When the reaction Ta((CH3)3CN)(N(CH3)2)2(NH3)* → Ta((CH3)3CN)(N(CH3)2)(NH3)* + N(CH3)2* on N-terminated ε-TaN(10-11) is calculated with rev-vdW-DF2 (remark: the barrier may be too low, as DFT didn't follow the whole path), the Ta-N bond length in the transition state (breaking bond) is 3.22 Å, the imaginary frequency of the transition state (magnitude, rigid slab) is 66 1/cm, the transition-state net Bader charge of the adsorbate is -0.15 e and the ZPVE correction to the forward barrier height is -0.11 eV.